DFT results

crystal	symmetry	case	theory	computed E$_g$,surf [eV]
sulvanite-type copper tantalum sulfide(100) slab	P$\bar{4}$3m, cubic	top layer half a layer of Cu, then 2 S	DFT-r2SCAN	1.72
Cd$_2$Mg$_2$SeTe$_3$(101) slab	C2, monoclinic	top layer Cd2Mg2SeTe3, then Cd2Mg2SeTe3	r2SCAN+rVV10	1.96
B$_2$BaMg$_2$O$_6$(010) slab	P$\bar{1}$, triclinic	top layer O, then O and MgB	DFT-r2SCAN	4.37
lecontite (NH$_4$NaSO$_4$·2H$_2$O)	-	(101) surface, top layer H (out of H$_5$NaO$_2$), then H (out of HO), N, H, H$_2$O, O (out of HO), H$_4$NaO$_2$ (out of H$_5$NaO$_2$) and O	r2SCAN+rVV10	5.37